Simulation summary

MoWSe2Te2 (space group P3m1, trigonal), substitutional vanadium impurity at the tungsten site, on 1 of 4 sublattice sites by PET-OMat-S (machine-learned potential) (remark: doubtful: it includes the strain energy of another functional's geometry) → ΔE_sub -0.7 eV
MnAu (space group Pm-3m), Cu substituting for Mn, 1 in 16 by PBEsol (remark: not the ground state) → ΔE_sub -0.3 eV